Q: What does TASK give for the (1 1 0) Zr₆N₅ surface (C2/m, No. 12) (slab thickness = 9.3 Å)?
A: The calculated E_g is 0.00 eV.